First-principles data

AuIn$_2$AsTe$_2$ [I$\bar{4}$m2]
functional: BEEF-vdW
compression modulus: 40 GPa

K2SeSO5 [No. 1]
functional: MACE-MPA-0 (machine-learned potential)
remark: without LO-TO splitting
highest-frequency Γ mode without LO–TO splitting: 1034 cm^-1

CdMgSSe [P3m1]
functional: r2SCAN+D3(BJ)
lowest q = 0 optical phonon frequency ν$_{opt}$ (minus sign if imaginary): 26.31 cm^-1
average high-frequency dielectric constant: 4.782
static refractive index n(0) averaged over directions: 2.187
birefringence n$_∥$ − n$_⊥$ relative to the optic axis: 0.017

CrC [Fm-3m], +0.8% biaxial strain in the (110) plane
functional: LDA
magnetic moment per atom: 0.00 μB/atom

AgCu$_2$Al [I$\bar{4}$m2]
functional: PET-OMat-S (machine-learned potential)
volume per atom: 14.0 Å^3/atom

Hf$_2$CrN [R$\bar{3}$m]
functional: PET-OMat-S (machine-learned potential)
lowest q = 0 optical phonon frequency ν$_{opt}$ (minus sign if imaginary): 94.15 cm^-1

La$_3$FeRu$_2$Co$_6$ [C2/m]
functional: PBEsol
remark: doubtful: it relaxed to a cell whose proportions differ from the given one's by over 8%
volume per atom: 17.7 Å^3/atom

MoN [P6$_3$/mmc], -1.2% biaxial strain in the (11-20) plane
functional: r2SCAN
remark: without LO-TO splitting
highest-frequency Γ mode without LO–TO splitting: 626 cm^-1

Sn$_5$GeSi$_3$C [Cm], at 1.5 GPa
functional: optB88-vdW
density of states N(E) averaged over approximately E$_F$ ± 0.2 eV: 0.051 states/eV per atom

Ti$_2$Pd$_3$ [C2/m]
functional: r2SCAN
density of states N(E) averaged over approximately E$_F$ ± 0.2 eV: 0.954 states/eV per atom

SrCu2GaSn [Imm2]
functional: PET-MAD-S 1.6 (machine-learned potential)
formation energy: -0.30 eV atom⁻¹

Au$_3$Ag$_2$In [P$\bar{6}$m2]
functional: HSE06
lowest q = 0 optical phonon frequency ν$_{opt}$ (minus sign if imaginary): 32.94 cm^-1

MnPtBr6 [R-3]
functional: HSE06
computed electronic band gap: 2.11 eV

CoNiCu [I4mm]
functional: HSE06
remark: without LO-TO splitting
highest-frequency Γ mode without LO–TO splitting: 252 cm^-1

Cd$_4$STe$_3$ [Pmm2]
functional: Stillinger-Weber (force field)
remark: without LO-TO splitting
highest-frequency Γ mode without LO–TO splitting: 346 cm^-1

Ag$_2$ZnPbTe$_4$ [I$\bar{4}$2m], at 3 GPa
functional: MACE-MPA-0 (machine-learned potential)
volume per atom: 31.6 Å^3/atom